Calculated properties

| compound | symmetry | case | theory | remark | substitution energy E_sub [eV] |
|---|---|---|---|---|---|
| cubic antiperovskite Ba₃SnO | - | S dopant on a Sn site, substitution level 1/7 | r2SCAN+D3(BJ) | - | -0.66 |
| Al6 Fe1 | Cmcm | Sn dopant on a Fe site, substitution level 1/4 | r2SCAN+rVV10 | - | 3.84 |
| Pd6 Sb1 Y1 | P4/mmm | In dopant on a Sb site, substitution level 1/4 | DFT-PBEsol | - | -0.50 |
| Br1 In1 O4 Sb2 | P4/mmm | I dopant on a Br site, substitution level 1/4 | DFT-HSE06 | doubtful: it includes the strain energy of another functional's geometry | 0.69 |
| α-bismuth selenide | - | Lu dopant on a Bi site, substitution level 1/14 | rVV10 | - | -3.32 |
| Al6 As5 Sb1 | Pmm2 | Ge dopant on an Al site (site 1 of 4), substitution level 1/12 | vdW-DF3-opt1 | doubtful: it includes the strain energy of another functional's geometry | 1.64 |
| stibnite antimony trisulfide | Pnma | Na dopant on a Sb site (3-fold site), substitution level 1/16 | HSE06+D3(BJ) | doubtful: it includes the strain energy of another functional's geometry | 0.33 |
| Ga1 Ir2 | P2/m | Co dopant on an Ir site (next to 6 Ga and 7 Ir), substitution level 1/16 | vdW-DF2 | doubtful: it includes the strain energy of another functional's geometry | 0.12 |